DFT results

According to RPBE//rev-vdW-DF2, the decomposition of surface-bound WCl4 to surface-bound WCl3 and chlorine adatom on W(110) (remark: further bonds break past the saddle) has an activation energy (Ea) relative to the adsorbed reactant state of 0.07 eV.
According to RPBE//rev-vdW-DF2, the reaction TiCl2* → TiCl* + Cl* on Si-terminated C49-TiSi2(021) (axes a < c < b) has an activation energy (Ea) relative to the adsorbed reactant state of 0.02 eV.
According to r2SCAN+rVV10//rev-vdW-DF2, the reaction Ni(CH2CHCH2)(CH2CCH2)* → Ni(CH2CHCH2)* + CH2CCH2* on Ni-terminated δ-Ni2Si(100) (axes b < a < c) (remark: the same calculation in rev-vdW-DF2 missed its lab check) has an activation energy (Ea) relative to the adsorbed reactant state of 0.42 eV.
According to RPBE//rev-vdW-DF2, the reaction SiH4* → SiH3* + H* on Ni/Si-terminated NiSi(010) (axes b < a < c) has an activation energy (Ea) relative to the adsorbed reactant state of 0.16 eV and a saddle-point energy with respect to the gaseous reactant of -0.06 eV.
According to r2SCAN+rVV10//rev-vdW-DF2, the reaction Ru(C6H6)(chd)* → Ru(cyclo[CH2CHCHCHCHCH])(C6H6)* + H* on Ru(0001) (chd: 1,3-cyclohexadiene) (remark: the same calculation in rev-vdW-DF2 missed its lab check) has an activation energy (Ea) relative to the adsorbed reactant state of 1.35 eV and a saddle-point energy with respect to the gaseous reactant of -0.80 eV.
According to rev-vdW-DF2, MoCl* → Mo* + Cl* on Mo(321) (remark: this method missed its lab check) has an activation energy (Ea) relative to the adsorbed reactant state of 0.25 eV.
According to r2SCAN+rVV10//rev-vdW-DF2, the reaction SiBrCH3* → CH3* + SiBr* on Si-terminated NbSi2(10-12) (remark: the same calculation in rev-vdW-DF2 missed its lab check) has an activation energy (Ea) relative to the adsorbed reactant state of 1.16 eV.
At the optB88-vdW//rev-vdW-DF2 level, the surface reaction cyclo[CH2CH2CH2CH2CH2CH2CHCH](ads) → cyclo[CH2CH2CH2CHCH2CH2CHCH](ads) + H(ads) on Rh(211) (remark: the same calculation in rev-vdW-DF2 missed its lab check) shows an activation energy (Ea) relative to the adsorbed reactant state of 0.71 eV and a saddle-point energy with respect to the gaseous reactant of -1.39 eV.
At the optB88-vdW//rev-vdW-DF2 level, the reaction Ru(dmbd)(CO)3* → Ru(CH3C(CH2)C(CH2)CH2)(CO)3* + H* on Ru/Si-terminated CsCl-type RuSi(110) (dmbd: 2,3-dimethylbutadiene) (remark: the same calculation in rev-vdW-DF2 missed its lab check) shows an activation energy (Ea) relative to the adsorbed reactant state of 1.13 eV and a saddle-point energy with respect to the gaseous reactant of 0.24 eV.
At the r2SCAN+rVV10//rev-vdW-DF2 level, the reaction Ni(CH2CHCH2)(Cp)* → Ni(CH2CHCH2)* + (Cp)* on Al/Ni-terminated NiAl(110) precovered with 2.1 CH2CHCH2 per nm² (0.94 nm² cell) (remark: the same calculation in rev-vdW-DF2 missed its lab check on clean surfaces' barriers; a lower path may have been missed; DFT didn't follow the whole path) shows an activation energy (Ea) relative to the adsorbed reactant state of 1.29 eV and a saddle-point energy with respect to the gaseous reactant of 0.51 eV.
According to rev-vdW-DF2, the decomposition of chemisorbed or physisorbed AlBr2Cl to surface-bound AlBrCl and Br on Al/Sc-terminated Al3Sc(111) (remark: this method missed its lab check) has an activation energy (Ea) relative to the adsorbed reactant state of 0.12 eV and a saddle-point energy with respect to the gaseous reactant of -1.88 eV.
At the r2SCAN+rVV10//rev-vdW-DF2 level, the elementary step CHCHCHCHCHCH* → 2CHCHCH* on the Cu(111) surface (remark: the same calculation in rev-vdW-DF2 missed its lab check) shows an activation energy (Ea) relative to the adsorbed reactant state of 1.57 eV.